## Mo in Im3̄m, no. 229, B_i-C_i defect pair, supercell, N_sites = 108
RPBE on rescaled r²SCAN geometries results
remark: not checked against measurements; the interaction reaches far, so further shells and periodic images may matter
binding energy Eb in the most energetically favorable arrangement identified (positive values indicate attraction): 0.370 eV